Calculated properties

compound	symmetry	case	method	remark	result
cubic ZnS	-	vanadium dopant on a Zn site, most stable configuration of each charge state	HSE06	not checked against measurements	change in defect formation energy at -1.5% volumetric strain under hydrostatic deformation, charge state 0 35 meV; change in defect formation energy at +1.5% volumetric strain under hydrostatic deformation, charge state 0 -35 meV; ΔEf at -2% biaxial strain in the (001) plane, lowest-energy defect orientation, q = 0 15 meV; ΔEf at +2% biaxial strain in the (001) plane, lowest-energy defect orientation, q = 0 -75 meV; strain-induced shift in formation energy for the lowest-energy defect orientation, uniaxial stress along [110], -1% strain, q = 0 0 meV; strain-induced shift in formation energy for the lowest-energy defect orientation, uniaxial stress along [110], +1% strain, q = 0 -31 meV
interstitial O near the interface of amorphous HfO2 on amorphous InGa3Zn2O8	-	6.3 Å into the amorphous InGa3Zn2O8 from interface 1, bonded to 1 Ga + 1 O at charge +1, bonded to 1 Ga + 1 In + 2 Zn at charge -2	HSE06	one site in one model	spin-only total magnetic moment of the supercell, charge state +1 1 μ_B; nearest-neighbor distance of the O atom, to O, charge state +1 1.297 Å; IAO charge on the oxygen atom (q = +1) -0.18 e; maximum Hirshfeld spin moment on a single atom (O), charge state +1 0.53 μ_B
MgZnO2 (Pmc2₁) with 3.12% Cl substitution for O (1.3×10²¹ cm⁻³)	-	ordered alloy, periodic array of neutral dopants, site beside 2 Mg and 2 Zn, at the undoped r2SCAN lattice, site symmetry m, no spin-orbit coupling	TASK on r2SCAN geometries	the same calculation in HSE06 missed its lab check; another form is close in energy, and other methods may prefer it	EF − E_VBM 4.767 eV; increase in the optical absorption threshold energy 1.000 eV; electron Drude effective mass 0.521 m₀; ħω_p 1.87 eV
α-Al2O3	R-3c, No. 167	missing O atom next to a Zn dopant on an Al site, most stable configuration of each charge state	HSE06	the supercell may bias an open shell's anisotropy; not checked against measurements	lowest principal value of the force dipole tensor at defect charge q = 0 (positive when it dilates the crystal) 2.3 eV; intermediate eigenvalue of the elastic dipole tensor in charge state 0 (positive for lattice expansion) 5.0 eV; largest principal value of the elastic dipole tensor in charge state 0 (positive for lattice expansion) 9.4 eV
the reaction MoO2Br2* → MoOBr2* + O* on Si-terminated tetragonal MoSi2(112) precovered with 12.1 O per nm²	-	1.24 nm² cell	rev-vdW-DF2	this method missed its lab check on clean surfaces' barriers; the layer has a lower arrangement that the search missed; the surface itself rearranges; may include a further rebuilding of the surface; any barrier to entering the layer is left out; only an estimate, as no saddle converged	transition-state energy referenced to the vapor-phase reactant -0.72 eV
2H-AlN	-	Zn dopant on an Al site next to a Li dopant on an Al site, most stable configuration of each charge state	HSE06	the pair may not be bound; not checked against measurements	change in charged-state formation energy at EF = VBM, q = -2, hydrostatic ΔV/V = -1.5% 156 meV; change in charged-state formation energy at EF = VBM, q = -2, hydrostatic ΔV/V = +1.5% -165 meV; ΔE_form (-2% biaxial strain, (001) plane, q = -2, EF at VBM) 746 meV; ΔE_form (+2% biaxial strain, (001) plane, q = -2, EF at VBM) -831 meV; change in defect formation energy at -1% strain under uniaxial stress along [100] for charge state -2, most favorable orientation, Fermi level at the VBM 143 meV; change in defect formation energy at +1% strain under uniaxial stress along [100] for charge state -2, most favorable orientation, Fermi level at the VBM -152 meV
(001)-oriented polar orthorhombic Hf0.5Zr0.5O2 (space group Pca2_1) between short-circuited (110)-oriented molybdenum electrodes	-	8 cation planes thick, ordered alloy, bcc Mo strained to fit the film, abrupt single-domain model, polarization counted from cubic fluorite, with Nb in place of the metal of the electrode's first plane at its top interface, at the bottom electrode	TASK on r2SCAN+rVV10 geometries	the same calculation in r2SCAN+rVV10 missed its lab check; includes any change in the interface's bonding	n-type SBH difference between polarization states (away from minus toward the electrode) -0.07 eV
N_O defect near the interface of SiO2 with the polar faces of GaN	-	6.0 Å into the amorphous SiO2 from interface 2, the N face, (000-1), of GaN against SiO2, at a site bonded to 2 Si, Fermi level at the VBM of GaN, against N2 molecules and O2 molecules	HSE06	one site in one model; a lower electronic state wasn't relaxed; includes a wider rearrangement of the stack; not converged with the cell's size; not checked against measurements	ΔEf, charge state +3 1.80 eV
SiH2Cl adsorbed on a silicon-terminated NbSi2(10-12) slab precovered with 16.9 niobium atoms per nm²	-	supercell area of 1.53 nm²	rev-vdW-DF2	this method missed its lab check on clean surfaces; the surface itself rearranges; the layer rearranges into a lower form than its reference; an adsorbed state may be short-lived; the layer is metastable	formation energy E_f with respect to gaseous SiH4, HCl and H2 -2.96 eV; adsorption energy penalty vs. the clean surface (positive = weaker binding) -1.17 eV
bare (110) surface of RuAl	-	ordered monolayer of the thiol C2H6S (R-SH → RS* + ½ H2, R = ethyl), Γ = 5.32 molecules nm⁻², 2/cell	r2SCAN+rVV10 on rev-vdW-DF2 geometries	this kind of calculation missed its lab check; r2SCAN+rVV10's magnetism here may be an artefact; such changes were mostly too negative	coating-induced work function change -1.39 eV
amorphous In-Ga-Zn oxide (In:Ga:Zn = 1:2:1)	-	O atom (neighbours Ga at 1.85 Å (which has 4 O), Ga at 1.94 Å (5 O), In at 2.20 Å (6 O)), defect-free, quenched sample 6, 1 eV broadening, energy scale calibrated to ZnO's measured peak	r2SCAN with half a core hole	such values missed their lab check; a learned potential made the glass	onset energy of the oxygen K-edge NEXAFS spectrum at the 0.25 Mb level 531.84 eV; E_centroid (O K-edge XAS, 528–548 eV) 539.03 eV; oxygen K-edge absorption peak energy (1st of 3 peaks) 534.4 eV; O K-edge NEXAFS peak energy (2nd peak out of 3) 538.2 eV; O K-edge photoabsorption peak location (no. 3 of 3) 541.1 eV
a-SiO2 at a surface coverage of 4.1 OH/nm²	-	reaction O-H* + SiH3Cl → O-SiH3* + HCl (first ligand exchange), cell area 1.45 nm²	r2SCAN+rVV10	one patch of a glass that a learned potential made	zero-point vibrational energy (ZPVE) correction to the barrier from the adsorbed state 0.03 eV; ZPE correction to the TS energy (relative to separated reactants) 0.06 eV; ΔE_ZPE for reactant adsorption before reaction 0.03 eV; ΔE_ZPE of reaction, separated products minus separated reactants -0.07 eV
cubic BAs	F-43m, No. 216	Nb dopant on a B site, atoms exchanged with reservoirs of the pure elements	rev-vdW-DF2 with HSE06 band edges	not checked against measurements	ΔHf (EF = E_VBM + Eg/2) 4.33 eV; most stable charge state with the Fermi level at midgap 0.00 e
aqueous-phase hydrolysis of the Zr-O linkage by water in the Zr(OH)3-OZr(OH)3 cluster representing ZrO2	-	3 extra explicit H2O, pure water, hydrolysis reaction	ωB97M-V/SMD//B3LYP-D4	this method missed its lab check; the metal has fewer neighbors than in many solids, so may react far more easily than its film; the metal may hold too few waters; ωB97M-V's barriers on metals are below measured ones; forms with a further bridge, which can be much lower, were left out	Gibbs free energy of activation ΔG‡ at 25 °C for the greatest climb from the reactants or any previously reached minimum 52.9 kJ/mol; log10(k_Eyring/s⁻¹) per bond at 25 °C in pure water 3.5
restructured C54 TiSi2(001) with 11.5 I nm⁻² adsorbed on the initially bare surface	-	reaction HI(g) → I(surface) + 1/2 H2(g), 1.57 nm² supercell	RPBE//r2SCAN+rVV10	not checked against measurements; a rebuilt layer, which a real surface needn't reach	average reaction energy from zero to this coverage -0.69 eV
CH3 adsorbate on CoSi2(111) (Si termination) precovered with diisopropyl-diazabutadiene at 0.7 nm⁻²	-	1.49 nm² cell, iPr-dad: 1,4-diisopropyl-1,4-diazabutadiene	r2SCAN+rVV10//rev-vdW-DF2	the same calculation in rev-vdW-DF2 missed its lab check on clean surfaces	adsorption energy ΔE_ads (exothermic negative) -2.32 eV